DFT results

DFT-LDA run on MoNi2Al (P4/mmm) finished: lowest optical phonon at the zone centre (negative if imaginary) = 170.2 cm⁻¹
DFT-LDA run on Ta2Ti3Ni (R-3m) (remark: doubtful: it includes the strain energy of another functional's geometry) finished: formation energy = -0.07 eV/atom
DFT-LDA run on ordered Mg0.5Zn0.5S0.5Se0.5 (R3m), (10-10) in-plane biaxial strain of -2.4%, no out-of-plane cell relaxation finished: calculated band gap = 2.14 eV
rVV10 run on Fe2Co3Ni (C2/m) finished: calculated band gap = 0.00 eV
PET-OMat-S (machine-learned potential) run on ScMoCr4 (F-43m) (remark: without LO-TO splitting) finished: highest zone-center phonon frequency = 386 cm-1
HISS+SOC run on ordered Mg0.5Cd0.5Pt (I4/mmm) finished: volume = 16.2 Å³/atom
HSE06 hybrid DFT run on Hf3Co6Al2In (Immm) finished: calculated band gap = 0.00 eV
DFT (PBEsol) run on ordered Cd0.5Zn0.5Al2O4 (F-43m) (remark: doubtful) finished: hole mass (harmonic mean over directions) = 0.886 m_e